DFT results

When trigonal Ga1 In2 N1 Sb2 [P3m1] is calculated with PET-MAD-S 1.6 (machine-learned potential), the elastic constant C44 is 22.82 GPa, the Poisson's ratio (Hill average) is 0.331, the longitudinal speed of sound in a polycrystal is 3.801 km/s, the transverse speed of sound in a polycrystal is 1.911 km/s and the elastic Debye temperature is 215.8 K.
When rhombohedral Al1 Ga2 In1 O6 [R3] is calculated with MACE-MPA-0 (machine-learned potential), the elastic constant C44 is 74.01 GPa, the Poisson's ratio (Hill average) is 0.302, the longitudinal speed of sound in a polycrystal is 6.984 km/s, the transverse speed of sound in a polycrystal is 3.718 km/s and the elastic Debye temperature is 567.5 K.
When hexagonal Cl1 H2 Y1 [P6/mmm] is calculated with DFT (PBEsol), the elastic constant C44 is 2.20 GPa and the Poisson's ratio (Hill average) is 0.342.
We ran MACE-MPA-0+D3(BJ) (machine-learned potential) on rhombohedral Cd1 Cs1 O6 P3 [R3] and found that its elastic constant C44 is 20.99 GPa, its Poisson's ratio (Hill average) is 0.310, its longitudinal speed of sound in a polycrystal is 3.780 km/s, its transverse speed of sound in a polycrystal is 1.984 km/s and its elastic Debye temperature is 254.1 K.